DFT results

Calculations on Ag2InAlO4 in P-3m1 with DFT-PBEsol yield a calculated E_g of 0.71 eV.

Calculations on alpha-beryllium monoxide (+2.25% shear strain between [1-100] and [11-20]) with PBEsol+D3(BJ) yield a static ε_r of 6.9. Experimentally, unstrained BeO (P63mc) has a static permittivity of 6.8 (ceramic, at 1 MHz).

With DFT-PBEsol, we obtain for Lu3TeS2 in P-3m1 a (ρλ)_ab of 14.27 10⁻¹⁶ Ω m², an out-of-plane (c-axis) ρλ product of 19.92 10⁻¹⁶ Ω m², a Voigt-Reuss-Hill Poisson ratio ν_VRH of 0.300, a longitudinal sound velocity v_l (polycrystalline) of 4.023 km s⁻¹, an aggregate shear-wave velocity V_S of 2.149 km s⁻¹ and a Debye temperature from elastic wave velocities of 258.8 K.

Calculations on Ag2Ga2SSe3 in C2 (+1.6% biaxial strain in the (001) plane, other dimensions held) with DFT-PBEsol (remark: without LO-TO splitting) yield a top zone-centre optical mode of 311 cm-1.

Calculations on PoAlGaSe4 in I-4 with r²SCAN+D4 yield an enthalpy of formation of -0.65 eV/atom.

With DFT-r2SCAN, we obtain for PdAg4Sn in C2/m an enthalpy of formation of -0.07 eV/atom.

With DFT-PBEsol, we obtain for wurtzite GaN in P63mc (+2% biaxial strain in the (10-10) plane, other dimensions held) a static ε_r of 11.2. When unstrained GaN (wurtzite, P63mc) is measured, the static permittivity is 8.9.

With DFT-HSE06, we obtain for Na2Li2SrP2 in R-3m (remark: doubtful) a harmonic average of the effective mass of holes over crystal directions of 0.445 m_0.

Calculations on BaCa3Be2N4 in Amm2 with DFT-PBEsol yield a harmonic average of the effective mass of holes over crystal directions of 0.633 m_0, a Hill shear modulus of 27.47 GPa, a Young's modulus (Voigt–Reuss–Hill average) of 73.71 GPa, an ω_max(Γ) of the simulation cell of 1235 cm-1, a mixing energy relative to Ba2BeN2 and Ca2BeN2 in the I4/mmm structure of 89.17 meV atom⁻¹ and a Voigt-Reuss-Hill Poisson ratio ν_VRH of 0.341.

Calculations on BaSr2Zn3O6 in C2 (at 4.5 GPa) with DFT-r2SCAN (remark: without LO-TO splitting) yield a top zone-centre optical mode of 685 cm-1.

Calculations on CsCl-type potassium hydride in Pm-3m (+2.4% biaxial strain in the (001) plane) with DFT-PBEsol (remark: without LO-TO splitting) yield a top zone-centre optical mode of 382 cm-1.

With DFT-r2SCAN, we obtain for HfNbTa2Ge2 in Cmcm (at 5 GPa) (remark: without LO-TO splitting) a top zone-centre optical mode of 280 cm-1.

With r²SCAN+rVV10, we obtain for NbMo2Se2Te4 in P3m1 (-3% biaxial strain in the (0001) plane) a density of states within about 0.2 eV of the Fermi energy of 0.507 states/eV per atom, an energy relative to the unstrained structure of 23.64 meV atom⁻¹ and an average of the two in-plane principal stresses (tension taken as positive) of -5.379 GPa.

Calculations on AuGaTe2 in I-42d with vdW-DF2 yield a V/N of 34.6 Å³/atom.

With DFT (LDA), we obtain for TiTe2 in R3m a density of states within about 0.2 eV of the Fermi energy of 0.646 states/eV per atom and a Fermi-surface average of v_F of 2.762 10⁵ m/s.

Calculations on AuGa4AlSb6 in P3m1 with DFT-HSE06 yield a calculated E_g of 0.00 eV.